Computed values

HSE gives interstitial H near the SiO2/GaN(1-100) interface (0.9 Å into the amorphous SiO2 from interface 2, bonded to 1 O at charge +1, bonded to 1 Si at charge -1) (remark: one site in one model; shallow levels aren't counted; its depth differs with its charge) a thermodynamically stable charge state for E_F at the GaN valence band maximum of 1 e and a q(E_F = E_CBM), GaN of -1 e.